First-principles data

HSE06 + SOC run on Al₀.₆₂₅Ga₀.₃₇₅As₀.₈₇₅Sb₀.₁₂₅/MgS heterojunction grown on GaAs(110) (remark: this method failed a lab check: barrier for electrons) finished: electron barrier from the first layer into the second = 0.119 eV
r2SCAN+rVV10 run on Fm-3m NaCl(100) on P-3m1 Ag2BaS2(0001) finished: work of separation = 0.470 J/m², shortest distance across = 2.73 Å, interface dipole = -0.545 eV
r2SCAN+rVV10 with HSE06 band edges run on tetragonal Nb₃Si₂ (110)/cubic BaSe (100) (remark: this method failed a lab check: a barrier's change between two metals on one substrate) finished: electron barrier = 0.158 eV, hole barrier = 2.51 eV
HSE06 with r2SCAN's spin-orbit shift run on vertical ZrNCl/Sb₂Te₃ heterostructure of monolayers finished: calculated lower sheet's gap = 0.718 eV, calculated upper sheet's gap = 2.88 eV